DFT results

Crystal  Space group  System  Theory  Remark  Result
2H-AlN  -  pair made of a B-on-Al substitution and an Y-on-Al substitution, charge +1, spin 1/2, about Cs symmetry, nucleus: N with 1 B at 1.46 Å, 2 Al at 1.91 to 1.92 Å and 1 Y at 2.22 Å, 3.31 Å from the atom with the most spin  PBEsol on HSE06 geometries  -  isotropic ¹⁴N hyperfine coupling a 0.63 MHz; axial ¹⁴N hyperfine coupling b (A∥ = a + 2b) 1.43 MHz; quadrupole coupling eQVzz/h of ¹⁴N 0.93 MHz; net spin on the atom (in its Voronoi cell) 0.026 electrons
wurtzite GaN  P63mc  Al on Ga's site next to Li on Ga's site, charge 0, spin 1, about C1 symmetry, nucleus: N with 3 Ga at 1.89 to 1.91 Å and 1 Li at 1.92 Å, 3.4 Å from the atom with the most spin  hybrid DFT (HSE06)  -  isotropic ¹⁴N hyperfine coupling a 2.69 MHz; axial ¹⁴N hyperfine coupling b (A∥ = a + 2b) 1.41 MHz; quadrupole coupling eQVzz/h of ¹⁴N -1.71 MHz; field-gradient asymmetry η 0.09; net spin on the atom (in its Voronoi cell) 0.062 electrons; net s spin on the atom (in its PAW sphere) 0.003 electrons
BN  F-43m, #216  pair made of a missing B atom and interstitial H, charge 0, spin 1, about C3v symmetry, nucleus: N with 4 B at 1.56 to 1.58 Å, 2.46 Å from the atom with the most spin, mean of 6 alike  DD-PBE0 on HSE06 geometries  -  isotropic ¹⁴N hyperfine coupling a 2.97 MHz; axial ¹⁴N hyperfine coupling b (A∥ = a + 2b) 1.24 MHz; quadrupole coupling eQVzz/h of ¹⁴N 0.22 MHz; net spin on the atom (in its Voronoi cell) 0.038 electrons
β-Si3N4  P63/m  Os on Si's site, charge +2, spin 1, about Cs symmetry, nucleus: N with 2 Si at 1.80 Å and 1 Os at 1.89 Å, 1.89 Å from the atom with the most spin  DD-PBE0 on HSE06 geometries  the ground state is unsure  isotropic ¹⁴N hyperfine coupling a 2.78 MHz; axial ¹⁴N hyperfine coupling b (A∥ = a + 2b) 5.94 MHz; quadrupole coupling eQVzz/h of ¹⁴N 1.48 MHz; net spin on the atom (in its Voronoi cell) 0.261 electrons